Computed values

SnPb3Cl8 [Cm] was studied in r²SCAN, where its formation energy equals -1.32 eV/atom.
Within rVV10, UNI [P4/nmm, #129] (remark: without LO-TO splitting) is found to have a highest zone-center phonon of 491 cm-1.